Ce2Mg17Ru4 (No. 121), recoil-free γ-ray resonance absorption by ruthenium-99
functional: r2SCAN meta-GGA
isomer shift against Ru metal (Ru): -0.44 mm/s
quadrupole coupling (Ru): 1.22 mm/s
field gradient Vzz (Ru): 15.7 ×10²¹ V/m²
field gradient's asymmetry (Ru): 0.08

CoRuAlSi (No. 47), recoil-free γ-ray resonance absorption by ruthenium-99
functional: r2SCAN meta-GGA
isomer shift against Ru metal (Ru): -0.36 mm/s
quadrupole coupling (Ru): 0.12 mm/s
field gradient Vzz (Ru): 1.53 ×10²¹ V/m²
field gradient's asymmetry (Ru): 0.00

CeRu2P2 (No. 139), recoil-free γ-ray resonance absorption by ruthenium-99
functional: r2SCAN meta-GGA
isomer shift against Ru metal (Ru): -0.44 mm/s
quadrupole coupling (Ru): 0.00 mm/s
field gradient Vzz (Ru): 0.055 ×10²¹ V/m²
field gradient's asymmetry (Ru): 0.00

CeY3Ru3 (No. 160), recoil-free γ-ray resonance absorption by ruthenium-99
functional: r2SCAN meta-GGA
isomer shift against Ru metal (Ru): -0.09 mm/s
quadrupole coupling (Ru): 0.90 mm/s
field gradient Vzz (Ru): 11.6 ×10²¹ V/m²
field gradient's asymmetry (Ru): 0.29

LuRuGe (No. 62), recoil-free γ-ray resonance absorption by ruthenium-99
functional: r2SCAN meta-GGA
isomer shift against Ru metal (Ru): -0.34 mm/s
quadrupole coupling (Ru): 0.32 mm/s
field gradient Vzz (Ru): 4.14 ×10²¹ V/m²
field gradient's asymmetry (Ru): 0.52

LaRu4P4 (P4/mmm), 99Ru Mössbauer spectrum
functional: r2SCAN meta-GGA
isomer shift against Ru metal (Ru): -0.39 mm/s
quadrupole coupling (Ru): 0.48 mm/s
field gradient Vzz (Ru): 6.21 ×10²¹ V/m²
field gradient's asymmetry (Ru): 0.32

TiFeRuIr (No. 216), recoil-free γ-ray resonance absorption by ruthenium-99
functional: r2SCAN meta-GGA
isomer shift against Ru metal (Ru): -0.22 mm/s
quadrupole coupling (Ru): 0.00 mm/s

Cu5RuBr12 (No. 12), recoil-free γ-ray resonance absorption by ruthenium-99
functional: r2SCAN+rVV10
isomer shift against Ru metal (Ru): -0.70 mm/s
quadrupole coupling (Ru): 0.57 mm/s
field gradient Vzz (Ru): 7.33 ×10²¹ V/m²
field gradient's asymmetry (Ru): 0.72